Calculated properties

MS2 predicts that Ti<sub>6</sub>Si<sub>2</sub>P [P-62m] has a density of states N(E) averaged over approximately E<sub>F</sub> ± 0.2 eV of 0.378 states/eV per atom.
r2SCAN+SOC predicts that KBa<sub>2</sub>InBr<sub>6</sub> [R3] has a V/N of 42.7 Å³ per atom.
HSE predicts that L12 MnNi<sub>3</sub> [Pm-3m] (uniaxial [110] strain of -2%) has a lowest zone-center optical phonon frequency (negative if imaginary) of 204.9 1/cm.
DFT-LDA predicts that gamma-TiAl [P4/mmm] (remark: without LO-TO splitting) has a highest-frequency Γ mode without LO–TO splitting of 326 1/cm.
SevenNet-0+D3(BJ) (machine-learned potential) gives BaPtO3 [P63mc, No. 186] a heat of formation of -1.51 eV per atom.
HSE gives Ga<sub>2</sub>Al<sub>2</sub>As<sub>3</sub>Sb [C2] a heat of formation of -0.45 eV per atom.
r2SCAN+rVV10 gives IrRh<sub>7</sub> [Fm-3m] a heat of formation of -0.01 eV per atom.
GGA-PBEsol gives ZrNi<sub>4</sub>Ga [F-43m] an incompressibility of 192 GPa.
sX-LDA gives MoN<sub>2</sub> [Fd-3m] a calculated bandgap energy of 0.48 eV.
MS2 gives MgZn<sub>2</sub>P<sub>2</sub> [P-3m1] an electron effective mass m* of 0.22 m_e.
HISS predicts that MgCu<sub>2</sub>GeTe<sub>4</sub> [I-42m] (under an applied pressure of 4 GPa) has a calculated bandgap energy of 1.36 eV.
HSE gives VSi<sub>2</sub> [Fddd] (biaxially strained by -1.5% in the (100) plane, cell otherwise fixed) (remark: without LO-TO splitting) a highest-frequency Γ mode without LO–TO splitting of 533 1/cm.
DFT-LDA gives Ga4AsPSb2 [I-4] a V/N of 24.1 Å³ per atom.
r²SCAN predicts that Pb<sub>4</sub>GeSn<sub>3</sub> [Amm2] (under biaxial strain of -1.6% in the (010) plane) has a density of states N(E) averaged over approximately E<sub>F</sub> ± 0.2 eV of 0.146 states/eV per atom, an E<sub>strain</sub> of 4.322 meV per atom and an average in-plane normal stress (+ tensile, − compressive) of -1.178 GPa.
PET-OMAD-S (machine-learned potential) predicts that Mo<sub>5</sub>Nb<sub>3</sub> [P4/mmm] has a V/N of 16.1 Å³ per atom.
MACE-MPA-0 (machine-learned potential) predicts that CaLaPt<sub>2</sub>Zn<sub>2</sub> [P-3m1] has a lowest zone-center optical phonon frequency (negative if imaginary) of 56.72 1/cm.